Task: estimate the DFT-r2SCAN result for Cl replacing O in ZnO.
Answer: nearest-neighbour Cl–Zn distance, charge state +1 2.35 Å and Cl off-site displacement, q = +1 0.03 Å

Task: estimate the DD-RSH-CAM result for the Cl interstitial in ZnTe.
Answer: nearest-neighbour Cl–Zn distance, charge state +1 2.30 Å and nearest-neighbour Cl–Zn distance, charge state -1 2.50 Å

Task: estimate the DFT-r2SCAN result for Cl replacing O in ordered inverse spinel Zn2SnO4 in P4122 (site 8d, coordination Zn ×3, Sn ×1, d_avg = 2.04 Å).
Answer: nearest-neighbour Cl–Zn distance, charge state +1 2.36 Å and Cl off-site displacement, q = +1 0.33 Å